First-principles data

Formula & System & Theory & Remark & Quadrupole coupling C_Q of ¹¹⁵In [MHz] \\
\hline
reduced-density amorphous InGaZnO4 (ρ = 5.24 g cm⁻³) & In atom (bonded to 5 O at 2.02 to 2.57 Å), quenched structure 1, no defects & HSE06 on r2SCAN geometries & such values missed their lab check, which had only other elements; a learned potential made the glass & 276 \\